a 5-layer stack of H-MoTe2 in AbA CaC BcB CaC AbA stacking, sites lettered from the bottom, anions in capitals / r²SCAN+rVV10 (remark: not checked against measurements) / CB edge position (0.60 of the way from the zone centre to K) vs. top vacuum level -4.051 eV / CBM weight on layer 1 from the bottom 5 % / CBM weight on layer 2 from the bottom 23 % / CBM weight on layer 3 from the bottom 44 % / CBM weight on layer 4 from the bottom 23 % / CBM weight on layer 5 from the bottom 5 %
a 5-layer stack of InSe in AbbA CaaC AbbA BccB CaaC stacking, sites lettered from the bottom, anions in capitals / r²SCAN+rVV10 (remark: not checked against measurements) / conduction band edge at Γ with respect to the vacuum level above the slab -4.574 eV / CBM weight on layer 1 from the bottom 13 % / CBM weight on layer 2 from the bottom 21 % / CBM weight on layer 3 from the bottom 26 % / CBM weight on layer 4 from the bottom 24 % / CBM weight on layer 5 from the bottom 15 %